DFT results

1. Ca2Mg2CuP3 (space group P63/mmc): HSE06 + spin-orbit coupling σ/τ (undoped, 600 K) 0.00014 ×10¹⁸ per Ω m s, σ/τ (undoped, 900 K) 0.010 ×10¹⁸ per Ω m s
2. HgGa4As4S (space group R3m): HSE06 + spin-orbit coupling σ/τ (undoped, 600 K) 0.00013 ×10¹⁸ per Ω m s, σ/τ (undoped, 900 K) 0.0065 ×10¹⁸ per Ω m s
3. BiInS2 (bismuth indium sulfide) (space group C2/m): HSE06 + spin-orbit coupling σ/τ (undoped, 300 K) 30 ×10¹⁸ per Ω m s, σ/τ (undoped, 600 K) 31 ×10¹⁸ per Ω m s, σ/τ (undoped, 900 K) 33 ×10¹⁸ per Ω m s
4. CaCuScTe3 (space group P21/m): r2SCAN + spin-orbit coupling (remark: The undoped crystal's own electrons and holes change the coefficient by 10 μV/K or more up to 10¹⁸ per cm³ at 300 K, up to 10¹⁹ at 600 K and up to 10²⁰ at 900 K, and the second set's often at heavier doping and lower temperature too. Those values, of which some even have their sign reversed, hang on the gap, and on giving electrons and holes the same relaxation time. r2SCAN usually makes a gap too narrow. HSE06 gives these bands a gap of 0.70 eV) σ/τ (undoped, 300 K) 0.011 ×10¹⁸ per Ω m s, σ/τ (undoped, 600 K) 0.37 ×10¹⁸ per Ω m s, σ/τ (undoped, 900 K) 1.4 ×10¹⁸ per Ω m s